Computed values

Calculations on amorphous Ga-Zn-O with Ga:Zn = 1:1 (defect-free, quenched sample 4) with HSE06 ΔSCF on r2SCAN geometries (remark: such values missed their lab check; a learned potential made the glass) yield a change in the average O 1s − Ga 2p binding energy difference relative to crystalline β-Ga2O3 of -0.13 eV and an avg. O 1s − Zn 2p BE separation shift (sample minus ZnO crystal) of -0.14 eV.